{"formula": "NbWMo", "sg": "No. 42", "case": "(010) facet, 6.8 Å slab", "xc": "DFT-r2SCAN", "mean NN distance [Å]": 2.725, "film thickness measured between the outermost atomic centers [Å]": 4.665, "shortest interatomic distance d_min [Å]": 2.686}
{"formula": "TaRe2", "sg": "No. 139", "case": "(110) facet, 8.9 Å slab", "xc": "DFT-PBEsol", "mean NN distance [Å]": 2.619, "film thickness measured between the outermost atomic centers [Å]": 6.898, "shortest interatomic distance d_min [Å]": 2.583}
{"formula": "LiF", "case": "(001) facet, 22.0 Å slab", "xc": "DFT-PBEsol", "mean NN distance [Å]": 1.996, "film thickness measured between the outermost atomic centers [Å]": 20.10, "shortest interatomic distance d_min [Å]": 1.970}
{"formula": "LiZrTa", "sg": "P63/mmc", "case": "(10-10) surface, 8.2 Å film", "xc": "DFT-PBE", "mean NN distance [Å]": 2.688, "film thickness measured between the outermost atomic centers [Å]": 7.788, "shortest interatomic distance d_min [Å]": 2.568}
{"formula": "MnP-type ZrTe", "case": "(100) facet, 3.7 Å slab", "xc": "DFT-PBE", "mean NN distance [Å]": 2.898, "film thickness measured between the outermost atomic centers [Å]": 3.430, "shortest interatomic distance d_min [Å]": 2.898}
{"formula": "Pb2SSe", "sg": "No. 123", "case": "(110) facet, 9.0 Å slab", "xc": "DFT-PBEsol", "mean NN distance [Å]": 2.899, "film thickness measured between the outermost atomic centers [Å]": 5.963, "shortest interatomic distance d_min [Å]": 2.816}
{"formula": "InGaAsSb", "sg": "P3m1", "case": "(11-20) surface, 8.7 Å film", "xc": "DFT-PBE", "mean NN distance [Å]": 2.596, "film thickness measured between the outermost atomic centers [Å]": 7.685, "shortest interatomic distance d_min [Å]": 2.478}
{"formula": "ZrTiSi4", "sg": "No. 13", "case": "(001) facet, 8.5 Å slab", "xc": "DFT-r2SCAN", "mean NN distance [Å]": 2.511, "film thickness measured between the outermost atomic centers [Å]": 7.838, "shortest interatomic distance d_min [Å]": 2.417}